First-principles data

PBEsol+D3(BJ) run on Na2PbCdCl6 in R3 (remark: doubtful: it includes the strain energy of another functional's geometry) finished: formation energy per atom = -1.5 eV atom⁻¹
vdW-DF2 run on Na2YBiO4 in P2/m finished: V/N = 15 Å3/atom
HISS run on NbMo2 in Cmcm finished: V/N = 16 Å3/atom
AM05 run on scheelite-type yttrium orthovanadate finished: softest optical mode frequency at q = 0 (negative if unstable) = 146.6 cm-1